Simulation summary

Task: estimate the PBEsol result for BiLi2Rb (No. 59).
Answer: bulk modulus 16 GPa

Task: estimate the PBEsol result for Ba5N2S2 (C2/m).
Answer: bulk modulus 41 GPa

Q: What does MACE-MPA-0 (machine-learned potential) give for trigonal YIrCoO<sub>6</sub> (P312) (remark: not the ground state)?
A: The bulk modulus is 136 GPa.

Q: What does EAM (force field) give for tetragonal Ni<sub>2</sub>PtCo (P4/mmm)?
A: The bulk modulus is 204 GPa.

Q: What does PBEsol give for hexagonal RbBeP (P-6m2)?
A: The bulk modulus is 46 GPa.

Task: estimate the HSE06 result for tetragonal MgVGe (P4/nmm).
Answer: bulk modulus 100 GPa

Q: What does SevenNet-0 (machine-learned potential) give for monoclinic Mn<sub>3</sub>PdPt<sub>2</sub>Ni<sub>6</sub> (C2/m)?
A: The bulk modulus is 132 GPa.

Q: What does EAM (force field) give for orthorhombic Zr<sub>4</sub>NiCu (Cmmm)?
A: The bulk modulus is 111 GPa.